Q: What does r2SCAN with HSE06 band edges give for a tin atom occupying a bismuth lattice site in Bi3Ga5O12 [Ia-3d]?
A: The transition level ε(+/-) measured from the VBM is 2.39 eV and the transition level ε(+/-) measured down from the CBM is 2.02 eV.